{"compound": "Ba2Mg2Ga", "space_group": "C2/c", "method": "DFT-r2SCAN", "imaginary dielectric function ε2 (interband only) at 0.5 eV": 40, "imaginary dielectric function ε2 (interband only) at 0.75 eV": 34, "imaginary dielectric function ε2 (interband only) at 1 eV": 35, "imaginary dielectric function ε2 (interband only) at 1.25 eV": 28, "imaginary dielectric function ε2 (interband only) at 1.5 eV": 23, "imaginary dielectric function ε2 (interband only) at 2 eV": 17}
{"compound": "HfPt9Zn2", "space_group": "P4/mmm", "method": "DFT-r2SCAN", "imaginary dielectric function ε2 (interband only) at 3 eV": 16, "imaginary dielectric function ε2 (interband only) at 5 eV": 8.6}
{"compound": "Ta6MnGa2", "space_group": "P-62m", "method": "DFT-r2SCAN", "imaginary dielectric function ε2 (interband only) at 3 eV": 16, "imaginary dielectric function ε2 (interband only) at 5 eV": 13}
{"compound": "B2 YCu", "method": "DFT-r2SCAN", "imaginary dielectric function ε2 (interband only) at 3 eV": 6.4, "imaginary dielectric function ε2 (interband only) at 5 eV": 8.7}